{"compound": "rhombohedral Ga5P3As2", "space_group": "R3m", "system": "-3% [1-100] uniaxial strain", "method": "PBE", "hole effective mass (harmonic mean over directions) [m_e]": 0.152, "elastic strain energy [meV/atom]": 7.762, "stress along the uniaxial loading direction (positive for tension) [GPa]": -3.671}
{"compound": "orthorhombic SnTiPbSrO6", "space_group": "Pmmm", "method": "r2SCAN", "hole effective mass (harmonic mean over directions) [m_e]": 0.605}
{"compound": "rhombohedral AlGaZnO4", "space_group": "R3m", "system": "applied [11-20]–[1-100] shear of +3.38%", "method": "PBEsol", "remark": "doubtful", "hole effective mass (harmonic mean over directions) [m_e]": 1.241}
{"compound": "alpha-cesium antimony chloride", "space_group": "P321", "system": "at 6 GPa", "method": "LAK", "hole effective mass (harmonic mean over directions) [m_e]": 0.847}
{"compound": "Na2TiCl6", "space_group": "Fm-3m", "method": "LAK", "remark": "doubtful", "hole effective mass (harmonic mean over directions) [m_e]": 1.437}
{"compound": "monoclinic SnGe2O6", "space_group": "C2", "system": "same cell size and shape as SnSi2O6", "method": "PBEsol", "hole effective mass (harmonic mean over directions) [m_e]": 4.517}
{"compound": "W2Mo2S7Se", "space_group": "Pm", "system": "-0.5% biaxial strain in the (001) plane", "method": "PBE+D3(BJ)", "hole effective mass (harmonic mean over directions) [m_e]": 0.737, "elastic strain energy [meV/atom]": 0.889, "half-trace of the in-plane stress tensor (compression negative) [GPa]": -1.429}
{"compound": "orthorhombic ZrSi2O6", "space_group": "C222", "method": "PBE", "remark": "doubtful", "hole effective mass (harmonic mean over directions) [m_e]": 2.014}
{"compound": "TiGeO4", "space_group": "Pmn21", "method": "PBE", "hole effective mass (harmonic mean over directions) [m_e]": 1.772}
{"compound": "Ruddlesden–Popper Ti3La2Li2O10", "system": "+1.5% biaxial strain parallel to (110)", "method": "PBEsol", "hole effective mass (harmonic mean over directions) [m_e]": 1.549, "elastic strain energy [meV/atom]": 3.467, "half-trace of the in-plane stress tensor (compression negative) [GPa]": 3.544}
{"compound": "Pb3SnTi2O9", "space_group": "Cmmm", "method": "r2SCAN", "remark": "doubtful", "hole effective mass (harmonic mean over directions) [m_e]": 0.522}
{"compound": "InGa2AlO6", "space_group": "R3", "system": "-2.4% biaxial strain in the (0001) plane", "method": "PBEsol", "remark": "doubtful", "hole effective mass (harmonic mean over directions) [m_e]": 2.511}
{"compound": "Ga6P5As", "space_group": "P-4m2", "method": "PBEsol", "hole effective mass (harmonic mean over directions) [m_e]": 0.189}
{"compound": "monoclinic Zn3Mg2O5", "space_group": "C2/m", "system": "applied [010]–[100] shear of +3%", "method": "PBE", "remark": "doubtful", "hole effective mass (harmonic mean over directions) [m_e]": 1.093}
{"compound": "orthorhombic InB2N3", "space_group": "Amm2", "method": "rev-vdW-DF2", "remark": "doubtful: the gap is so narrow that the bands may be inverted", "hole effective mass (harmonic mean over directions) [m_e]": 0.587}
{"compound": "orthorhombic PbGeSSe", "space_group": "Pmn21", "system": "applied [001]–[100] shear of +1.5%", "method": "PBE", "remark": "doubtful", "hole effective mass (harmonic mean over directions) [m_e]": 0.494}
{"compound": "monoclinic PbGeO2", "space_group": "Cm", "system": "at 2 GPa", "method": "LDA", "remark": "doubtful", "hole effective mass (harmonic mean over directions) [m_e]": 2.562}
{"compound": "trigonal lanthanum yttrium oxide", "space_group": "P3m1", "method": "PBEsol", "remark": "doubtful", "hole effective mass (harmonic mean over directions) [m_e]": 3.903}
{"compound": "InAlSeTe", "space_group": "P3m1", "system": "-0.8% biaxial strain in the (0001) plane", "method": "rev-vdW-DF2", "hole effective mass (harmonic mean over directions) [m_e]": 0.298, "elastic strain energy [meV/atom]": 0.993, "half-trace of the in-plane stress tensor (compression negative) [GPa]": -0.641}
{"compound": "monoclinic Ta2ScYO8", "space_group": "P2", "method": "LDA", "hole effective mass (harmonic mean over directions) [m_e]": 1.964}
{"compound": "ScGa2AlN4", "space_group": "Cmm2", "method": "LDA", "hole effective mass (harmonic mean over directions) [m_e]": 0.447}
{"compound": "Sn2GeSiO8", "space_group": "C2/m", "method": "r2SCAN", "hole effective mass (harmonic mean over directions) [m_e]": 1.445, "ΔE relative to the P2/m configuration [meV/atom]": -13.30}
{"compound": "MgPb3O4", "space_group": "P4mm", "method": "LDA", "hole effective mass (harmonic mean over directions) [m_e]": 2.466}
{"compound": "cubic Pb2SbPO6", "space_group": "Fm-3m", "method": "PBE", "hole effective mass (harmonic mean over directions) [m_e]": 2.100}